We ran r2SCAN on Fe3Mn (P63/mmc) and found that its volume is 13.0 Å³ per atom.
We ran PET-OMat-S (machine-learned potential) on Ag3ZnIn8 (Pm-3m) and found that its volume is 25.0 Å³ per atom.
When IrMnCaO4 (P2/m) is calculated with PBEsol, the volume is 12.1 Å³ per atom.
We ran PBEsol on Cu3YLa2O6 (C2/m) and found that its volume is 16.8 Å³ per atom.